[r²SCAN+rVV10] (101) surface of α-cristobalite SiO2 with 4.9 Q³ silanols/nm², band of the bend of OH bonded to Si (the lower in wavenumber of 2 such; one mode per cell) at the reacting site after the step Ge-O-H* + Hf(NMe2)4 → Ge-O-Hf(NMe2)3* + HNMe2 (earlier: GeCl4 binds at O-H and loses Cl as HCl, then H2O replaces the grafted group's Cl with OH, releasing HCl (three times)), in-plane cell area of 1.6 nm² (remark: not checked against measurements; the product may have lower forms): IR intensity per cell from the dynamic dipole normal to the surface = 1.2 km/mol